First-principles data

When a PtGe/BAs(001) stack is calculated with r2SCAN with HSE06 band edges (remark: this method failed a lab check: a barrier's change between two contacts on one III–V crystal; this method failed a lab check: a barrier's change between two nitrides or other such compounds on Si or Ge), the Ec − EF at the interface is 1.25 eV and the EF − Ev at the interface is 0.51 eV.